Task: estimate the DFT (PBEsol) result for zinc-blende CdS [F-43m] (2 GPa) (remark: doubtful).
Answer: mean high-frequency relative permittivity 6.385 and n∞ (orientational average) 2.527
As measured, CdS (hawleyite, F-43m) at ambient pressure has a refractive index of 2.5 (at 589 nm). As measured, CdS (zincblende, F-43m) at ambient pressure has an electronic permittivity of 5.27.

Q: What does DFT (PBEsol) give for zinc-blende GaN [F-43m]?
A: The mean high-frequency relative permittivity is 5.965, the n∞ (orientational average) is 2.442 and the refractive index difference ne − no is 0.000.
When it is measured, the electronic permittivity is 5.35 (zinc blende, single crystal, 300 K) and the refractive index is 2.5 (zincblende, at 413 nm).

Task: estimate the DFT (PBEsol) result for InGaZnO4 [R3m] (+2.4% isotropic strain within the (0001) plane) (remark: doubtful).
Answer: mean high-frequency relative permittivity 4.692 and n∞ (orientational average) 2.166
When unstrained InGaZnO4 (phase not stated) is measured, the electronic permittivity is 3.6.

Q: What does DFT (PBEsol) give for GeHfO4 [P6_3mc]?
A: The mean high-frequency relative permittivity is 2.319, the n∞ (orientational average) is 1.523 and the refractive index difference ne − no is 0.002.

Task: estimate the DFT (PBE) result for w-BN [P63mc] (+2% uniaxial strain along [11-20]).
Answer: mean high-frequency relative permittivity 4.615
When unstrained BN (phase not stated) is measured, the electronic permittivity is 4.5 (optical dielectric constant).

Q: What does PBE+D3(BJ) give for GaP [F-43m] (on the lattice of GaAs) (remark: doubtful)?
A: The mean high-frequency relative permittivity is 12.39 and the n∞ (orientational average) is 3.520.
As measured, unstrained GaP (F-43m) has an electronic permittivity of 9.04 (300 K). As measured, unstrained GaP (zincblende, F-43m) has a refractive index of 3.452 (about 540-590 nm where possible).

Task: estimate the PBE+D3(BJ) result for anti-CdCl2-type Cs2O (-3.6% isotropic strain within the (0001) plane).
Answer: mean high-frequency relative permittivity 4.670 and n∞ (orientational average) 2.161

Task: estimate the r2SCAN meta-GGA result for Ba2ZrPbO6 [I4/m].
Answer: mean high-frequency relative permittivity 4.796, n∞ (orientational average) 2.190 and refractive index difference ne − no 0.022

Task: estimate the r2SCAN+D3(BJ) result for Sc2I3Br3 [R3].
Answer: mean high-frequency relative permittivity 4.507, n∞ (orientational average) 2.123 and refractive index difference ne − no -0.221

Q: What does DFT (PBE) give for Ga3AlP2As2 [Cm] (uniaxial [001] strain of +1.5%, laterally clamped) (remark: doubtful)?
A: The mean high-frequency relative permittivity is 11.54 and the n∞ (orientational average) is 3.397.

Task: estimate the PBE+D3(BJ) result for Si2N2O [Cmc21] (+2% uniaxial strain along [001]).
Answer: mean high-frequency relative permittivity 3.353 and n∞ (orientational average) 1.831
Measurements on unstrained Si2N2O (sinoite, Cmc21) find a refractive index of 1.74 (at 589 nm, least principal value).

Task: estimate the DFT (PBEsol) result for RuSe2 [Pnnm] (remark: doubtful).
Answer: mean high-frequency relative permittivity 19.69 and n∞ (orientational average) 4.437

Task: estimate the PBE+D3(BJ) result for Janus SnSSe [P3m1] (3 GPa) (remark: doubtful).
Answer: mean high-frequency relative permittivity 12.22

Q: What does DFT (PBEsol) give for HgMg3S2Se2 [P3m1] (remark: doubtful)?
A: The mean high-frequency relative permittivity is 5.696 and the n∞ (orientational average) is 2.387.

Q: What does r2SCAN meta-GGA give for CaZnO2 [P3m1] (-1.5% biaxial strain in the (11-20) plane)?
A: The mean high-frequency relative permittivity is 3.775 and the n∞ (orientational average) is 1.943.

Q: What does r2SCAN meta-GGA give for GaAl2N3 [Cmc21]?
A: The mean high-frequency relative permittivity is 4.567.

Q: What does DFT (PBE) give for GaAl2P3 [P3m1] (cell parameters taken from GaAl2As3) (remark: doubtful)?
A: The mean high-frequency relative permittivity is 9.750.

Task: estimate the DFT (PBEsol) result for BaTiO3 [Amm2].
Answer: mean high-frequency relative permittivity 6.032 and n∞ (orientational average) 2.456
When it is measured, the refractive index is 2.395 (orthorhombic, at 589 nm, least principal value). When BaTiO3 (P4mm) is measured, the electronic permittivity is 5.76 (square of refractive index).

Task: estimate the DFT (PBE) result for WTeO6 [R-3] (+3% isotropic strain within the (0001) plane).
Answer: mean high-frequency relative permittivity 5.963 and n∞ (orientational average) 2.442

Task: estimate the DFT (PBE) result for TiSiO4 [Cmmm] (under uniaxial strain of +1.6% in the [100] direction) (remark: doubtful).
Answer: mean high-frequency relative permittivity 5.772

Task: estimate the DFT (PBE) result for Ga4P3As [Amm2] (1.5 GPa) (remark: doubtful).
Answer: mean high-frequency relative permittivity 11.16 and n∞ (orientational average) 3.340

Q: What does DFT (PBEsol) give for HgZn3Se4 [P3m1] (cell parameters taken from HgZn3S4) (remark: doubtful)?
A: The mean high-frequency relative permittivity is 8.675 and the n∞ (orientational average) is 2.945.

Q: What does DFT (PBEsol) give for ScCu2InO4 [C2/m] (under uniaxial strain of +1% in the [001] direction) (remark: doubtful)?
A: The mean high-frequency relative permittivity is 5.707 and the n∞ (orientational average) is 2.389.

Q: What does DFT (PBEsol) give for Al4As3Sb [Cm] (+1.5% isotropic strain within the (010) plane) (remark: doubtful)?
A: The mean high-frequency relative permittivity is 10.56 and the n∞ (orientational average) is 3.249.